r2SCAN+SOC run on Y2HfGa2 in P4/mbm, (100) surface, 14.5 Å film (remark: doubtful: it includes the strain energy of another functional's geometry) finished: specific surface energy = 1.75 J/m^2
r2SCAN meta-GGA run on CrNbTaTiW4 in No. 8 finished: D_calc = 14.53 g/cm^3, ⟨dNN⟩ = 2.644 Å, average distance from Nb to its 14 nearest neighbors = 2.951 Å, average distance from Ti to its 14 nearest neighbors = 2.940 Å
HSE06 hybrid DFT run on ZnTe in P6422, W substituting for Zn, 1 in 12 finished: substitution energy = 4.08 eV
r2SCAN meta-GGA run on C4HfNbTaW in No. 8 finished: E_form = -0.63 eV atom⁻¹
SCAN+rVV10 run on Ag2O3S in No. 14, Bi_S, 1 in 8 finished: net μ_spin per cell = 1 μ_B, largest atomic spin magnetic moment = 0.151 μ_B
HSE06 hybrid DFT run on ZrNi4Ag in F-43m, neutral Ag vacancy, 24-atom cell, from the pure elements (remark: doubtful: it includes the strain energy of another functional's geometry) finished: formation energy = 1.79 eV
HSE06 hybrid DFT run on AlCo2W (110) surface in No. 123, 3.8 Å film (remark: doubtful: it includes the strain energy of another functional's geometry) finished: specific surface energy = 3.07 J/m^2
r2SCAN+rVV10 run on Mo3S6Se2Sn in No. 156, neutral V_Mo (site 3 of 3), 36-atom cell finished: density of states within about 0.4 eV of the Fermi energy = 0.228 states/eV per atom